* W3Hf3C5 (Cm), biaxially strained by +1% in the (001) plane: GGA-PBE density of states N(E) averaged over approximately EF ± 0.4 eV 0.366 states/eV per atom